Simulation summary

At the DFT-PBE level, CuMnSb (I-4m2) shows a formation energy of 0.1 eV/atom.
According to rSCAN, SnSi2C3 (Cm, no. 8) (remark: doubtful: it includes the strain energy of another functional's geometry) has a formation energy of 0.8 eV/atom.
At the DFT-PBEsol level, Zn3SeTe2 (C2/m, no. 12) shows a formation energy of -0.2 eV/atom.
According to DFT-PBE, CuZn6O7 (Imm2, no. 44) has a formation energy of -1.3 eV/atom.
According to PBE+D3(BJ), Hf2S2TeSe (P3m1) has a formation energy of -1.4 eV/atom.
At the DFT-PBEsol level, HgSi4 (Fmmm) shows a formation energy of 0.3 eV/atom.
According to MACE-MPA-0 (machine-learned potential), MgZnO2 (Cm, no. 8) (ordering with Cm symmetry, 56% of pairs unlike) has a formation energy of -2.2 eV/atom.
At the PET-OMat-S (machine-learned potential) level, a sheet of AgBr (silver bromide) shows a formation energy of -0.4 eV/atom.
At the PBE+U level, MgCo3Ti4O12 (Im-3, no. 204) shows a formation energy of -2.7 eV/atom.
According to r2SCAN+rVV10, GeSc4Te7 (P-3m1, no. 164) has a formation energy of -1.2 eV/atom.
According to PET-OMat-S (machine-learned potential), MgHfAgTl (F-43m, no. 216) has a formation energy of 0.1 eV/atom.
At the LAK level, CuGaS2 (copper gallium sulfide) (Ama2, no. 40) (remark: doubtful: it includes the strain energy of another functional's geometry) shows a formation energy of -0.8 eV/atom.